WC run on InGa₂BNP₃ (P1) (remark: doubtful: it includes the strain energy of another functional's geometry) finished: ΔH_mix relative to Ga₃BNP₃ (Cm) and In₃BNP₃ (Cm) = 25.88 meV per atom